kesterite Ag2ZnSnTe4, start: HSE06, carriers: electrons
functional: G0W0 from HSE06
G₀W₀ conduction-band effective mass in the light-mass direction: 0.10 m₀
me* (G0W0, heaviest direction): 0.11 m₀
assured m*_DOS,e (G₀W₀): 0.10 m₀
electron complexity factor (G0W0): 0.9
assured electron Fermi-surface complexity factor Nv*K* at the G₀W₀ level: 0.9